Simulation summary

GaAl5N6 (No. 38) | PBEsol | conduction-band effective mass 0.30 mₑ
ScLaBiAlO6 (No. 146) | LDA | conduction-band effective mass 0.48 mₑ